First-principles data

Compound, Symmetry, Method, Hole density of states mass [m_e], Effective density of valence states at 300 K [per cm³], Distance to the next valence band of its spin [eV]
C2H10Cl4CuN2, P21/c, r²SCAN+rVV10, 1.8, 6.2e+19, 0.12